First-principles data

Task: estimate the r²SCAN+rVV10 result for the reaction Ru(dmbd)(CO)3 → Ru(dmbd)(CO)2* + CO (Ru(dmbd)(CO)3 = tricarbonyl(2,3-dimethylbutadiene)ruthenium) on wurtzite-phase ZnO(0001) hydroxylated to a coverage of 5.6 bridge-bonded OH per nm² (lateral cell area: 1.08 nm²) (remark: the polar slab has an unscreened field).
Answer: Bader charge of the reacting O atom at the transition state -1.22 e, Bader charge of the reacting Ru atom at the transition state 0.91 e and Bader charge of the reacting C atom at the transition state 0.95 e

Q: What does r²SCAN+rVV10 give for the reaction O-[C3H9Si]* + AlHMe2 → O-AlHMe* + [C3H9Si]Me (AlHMe2 = hydridodimethylaluminium) at a full inhibitor layer of (dimethylamino)trimethylsilane (bound by SiMe3(NMe2) + H* → SiC3H9* + C2H7N; 0.7 per nm²) on methyl-terminated amorphous SiO2 with residual OH (2.8 Si-CH3 and 1.4 OH per nm²), a model of SiOCH (lateral cell area: 1.45 nm²) (remark: one patch of a glass that a learned potential made; the slab may have a lower form)?
A: The Bader charge of the reacting O atom at the transition state is -1.73 e, the Bader charge of the reacting Si atom at the transition state is 2.89 e, the Bader charge of the reacting Al atom at the transition state is 2.42 e and the Bader charge of the reacting C atom at the transition state is -0.74 e.

Q: What does r²SCAN+rVV10 give for the reaction O-[C3H9Si]* + HfCpCl3 → O-Hf(C5H5)Cl2* + [C3H9Si]Cl (HfCpCl3 = trichloro(cyclopentadienyl)hafnium) at a full inhibitor layer of (dimethylamino)trimethylsilane (bound by SiMe3(NMe2) + H* → SiC3H9* + C2H7N; 2.5 per nm²) on a-HfO2 (6.7 OH/nm²) (lateral cell area: 1.19 nm²) (remark: one patch of a glass that a learned potential made)?
A: The Bader charge of the reacting O atom at the transition state is -1.42 e, the Bader charge of the reacting Si atom at the transition state is 2.91 e, the Bader charge of the reacting Hf atom at the transition state is 2.41 e and the Bader charge of the reacting Cl atom at the transition state is -0.72 e.

Q: What does r²SCAN+rVV10 give for the reaction Ru(dmbd)(CO)3 → Ru(dmbd)(CO)2* + CO (Ru(dmbd)(CO)3 = tricarbonyl(2,3-dimethylbutadiene)ruthenium) on a-InGaZnO4 (6.9 OH/nm²) (lateral cell area: 1.16 nm²) (remark: one patch of a glass that a learned potential made; the slab has a lower form)?
A: The Bader charge of the reacting O atom at the transition state is -1.23 e, the Bader charge of the reacting Ru atom at the transition state is 0.89 e and the Bader charge of the reacting C atom at the transition state is 1.05 e.